Compound & Space group & Functional & B_0 [GPa] \\
\hline
intermetallic Pd3Ag5 & R-3m & r²SCAN & 132 \\
AgVN2 & I-42d & r²SCAN & 140 \\
HfSn2O6 & Pnnm & PBEsol & 201 \\
Na5H13C4P2O16 & C2/c & r²SCAN & 36 \\
AgCuZrTe3 (silver copper zirconium telluride) & C2/m & r2SCAN+rVV10 & 43 \\
intermetallic Zr2TcCo & Fm-3m & r²SCAN & 158 \\
W2NbMnLi4O12 & P1 & r²SCAN & 122 \\
intermetallic Mg3Pd4In2 & R-3m & r2SCAN+rVV10 & 102 \\
KLi6TaO6 & R-3m & r2SCAN+rVV10 & 106 \\
ZnHfO3 (zinc hafnium oxide) & R3c & r²SCAN & 184 \\
NdFe4B4 (neodymium iron boride) & P42/n & r²SCAN & 158 \\
Ti3Co2In3 & P-62m & r²SCAN & 122 \\
PtSbTe & Pbca & r2SCAN+rVV10 & 104 \\
intermetallic Pd2Al5 & C2/c & r²SCAN & 124 \\
Ba2ThS6 (barium thorium sulfide) & P42/nmc & r²SCAN & 50 \\
silver permanganate (AgMnO4) & P21/c & r²SCAN & 35 \\
RbGdW2O8 (rubidium gadolinium tungsten oxide) & C2/c & r2SCAN+U+rVV10 & 109 \\
Cd4ZnTe5 & I-4m2 & r2SCAN+rVV10 & 44 \\
Sr8VMn15Sb16 (strontium vanadium manganese antimonide) & Cm & r2SCAN+rVV10 & 46 \\
Zr6Sn2O (zirconium tin oxide) & P4/mnc & r²SCAN & 123 \\
HfZr2Si2 & P4/mbm & r²SCAN & 142 \\
intermetallic MnCo3Al4 & I4/mmm & r²SCAN & 132 \\
ThCu2Zn9 & I41/amd & r²SCAN & 112 \\
Sr2SiS4 & P21/m & r2SCAN+rVV10 & 42 \\